At the PET-OMat-S (machine-learned potential) level, ordered MgGe₀.₅Si₀.₅N₂ (space group I4̄2m) shows a cell volume per atom of 11.3 Å3/atom.